First-principles data

Calculations on a beryllium-for-bismuth substitution in rhombohedral BiFeO3 (R3c) (1 in 8) with rev-vdW-DF2 (remark: doubtful: it includes the strain energy of another functional's geometry) yield a substitutional energy of -0.38 eV.

Calculations on a zinc-for-scandium substitution in YScPd (P31m) (1 in 9) with r²SCAN yield a substitutional energy of -0.29 eV.

With r2SCAN+SOC, we obtain for a silver-for-lead substitution (site 1 of 3) in MgPb3Sn2S6 (P3m1) (1 in 9) a substitutional energy of 0.95 eV.

Calculations on a tin-for-germanium substitution in Rh3Ge2 (P-3m1) (1 in 12) with PBEsol yield a substitutional energy of 0.75 eV.

With OFR2, we obtain for a zirconium-for-titanium substitution in SrTiIr (P4/nmm) (1 in 8) (remark: doubtful: it includes the strain energy of another functional's geometry) a substitutional energy of 0.13 eV.

With r2SCAN+SOC, we obtain for Sc substituting for Y in YB4 (P4/mbm) (1 in 8) a substitutional energy of 0.73 eV.

Calculations on a potassium-for-zirconium substitution in reidite (ZrSiO4) (I4_1/a) (1 in 4) with LDA (remark: doubtful: it includes the strain energy of another functional's geometry) yield a substitutional energy of 13.15 eV.

With HSE06, we obtain for Bi substituting for Ba (10-fold site) in Ba3SiO5 (I4/mcm) (1 in 12) (remark: doubtful: it includes the strain energy of another functional's geometry) a substitutional energy of 5.31 eV.